Computed values

## rhombohedral CdGaAsS (R3m, No. 160)
WC results
m$_e$*: 0.04 mₑ